Computed values

Task: estimate the PBEsol result for SrPd2Ge2 (I4/mmm) (pressure: 8 GPa).
Answer: density of states within about 0.2 eV of the Fermi level 0.570 states/eV per atom

When PbS (rocksalt, Fm-3m) is measured, the smallest direct gap is 0.41 eV (300 K).
Q: What does PBEsol give for zinc-blende PbS?
A: The theoretical smallest direct gap is 1.148 eV.

Task: estimate the PBE+U result for MgCrFe4O8 (Imm2).
Answer: largest spin moment on one atom 4.310 μB

Task: estimate the PBEsol result for Cs4GaTaCl12 (R-3m).
Answer: energy of formation -1.7 eV/atom

Q: What does PBEsol give for YAuS2O8 (Amm2) (at 10 GPa)?
A: The theoretical smallest direct gap is 2.096 eV.

Task: estimate the PBE result for NaAgTe (P4/nmm).
Answer: elastic constant C13 22.01 GPa, elastic constant C33 44.61 GPa, elastic constant C44 11.71 GPa, Poisson's ratio (Hill average) 0.324, longitudinal speed of sound in a polycrystal 2.863 km/s and transverse speed of sound in a polycrystal 1.460 km/s

Task: estimate the SevenNet-0 (machine-learned potential) result for PdZr3Ni2Si3 (P3m1).
Answer: elastic constant C44 35.77 GPa, Poisson's ratio (Hill average) 0.428, longitudinal speed of sound in a polycrystal 5.199 km/s, transverse speed of sound in a polycrystal 1.844 km/s and elastic Debye temperature 239.2 K

Task: estimate the LDA result for ThCr2Si2-type BaCo2As2 (remark: doubtful).
Answer: energy of formation -0.7 eV/atom

Q: What does PBEsol give for WRuO4 (Cmmm) (-2% (010) biaxial strain)?
A: The density of states within about 0.2 eV of the Fermi level is 0.428 states/eV per atom, the energy relative to the unstrained cell is 19.94 meV/atom and the mean in-plane stress, positive in tension is -15.44 GPa.

Task: estimate the rSCAN result for MnVO4 (P21/c).
Answer: density of states within about 0.4 eV of the Fermi level 0.224 states/eV per atom, spin polarisation near the Fermi level 98.12 % and largest spin moment on one atom 3.216 μB

Task: estimate the PBE result for a nanosheet of ordered ZrSe1.5S0.5 (under an in-plane biaxial strain of +1.5%).
Answer: ionization energy 5.8 eV

Q: What does PBE+D3(BJ) give for MoReS2Te2 (P-6m2) (pressure: 4.5 GPa)?
A: The lattice constant a is 3.322 Å, the lattice constant c is 12.16 Å, the density is 8.596 g/cm³, the mean distance to the nearest neighbour is 2.536 Å, the shortest distance from S to its first shell of neighbours is 2.391 Å and the longest distance from S to its first shell of neighbours is 2.391 Å.